Computed values

| crystal | symmetry | system | theory | remark | result |
|---|---|---|---|---|---|
| monoclinic GeSi5N8 | Pm, No. 6 | neutral nitrogen monovacancy (site 2 of 8), cell size N_atoms = 28 | GGA-PBEsol | - | cell spin magnetic moment 0.968 μ_B; maximum site-projected spin moment 0.201 μ_B |
| triclinic Al2Ga2PAs3 | P1, No. 1 | neutral arsenic monovacancy (site 3 of 3), cell size N_atoms = 32 | r²SCAN | doubtful | cell spin magnetic moment 1 μ_B |
| orthorhombic VTaO5 | Pnma, No. 62 | neutral hydrogen interstitial, cell size N_atoms = 28 | r²SCAN | - | cell spin magnetic moment 1 μ_B; maximum site-projected spin moment 0.374 μ_B |
| monoclinic Ge3Si7 | Cm, No. 8 | magnesium incorporated on the silicon sublattice (site 2 of 7), 1 out of 21 | HSEsol | doubtful | cell spin magnetic moment 0.500 μ_B; maximum site-projected spin moment 0.062 μ_B |